Simulation summary

crystal  method  remark  result
gas-phase reaction HfI4 + H2O → HfI3(OH) + HI  PBE0-D3(BJ)  not checked against measurements  reaction enthalpy ΔHr at T = 298 K 4.0 kJ/mol; ΔS_rxn at 298 K and 1 bar 25 J/(mol K)
gas-phase reaction CH3N(CH3)CHO → CH3N(CH3)CO + H  PBE0-D3(BJ)  not checked against measurements  reaction enthalpy ΔrH at T = 298 K 381.5 kJ/mol; ΔS_rxn (298 K, 1 bar) 120 J/(mol K)